{"compound": "amorphous SiO₂ surface bearing 4.1 OH groups per nm²", "system": "inhibitor layer of pyridine (bound by pyridine → pyridine*), surface cell area 1.45 nm², 0.7 molecules nm⁻²", "method": "transition-state theory on r²SCAN+rVV10", "remark": "this method missed its lab check on layers' densities and losses; one patch of a glass that a learned potential made; the slab has a lower form; this layer may not form", "log10 of the rate constant of molecular desorption in s⁻¹ (150 °C)": 3.8, "log10 of the rate constant of molecular desorption in s⁻¹ (250 °C)": 6.3, "log10 of the rate constant of molecular desorption in s⁻¹ (350 °C)": 7.9, "log10 of the rate constant of molecular desorption in s⁻¹ (450 °C)": 9.1}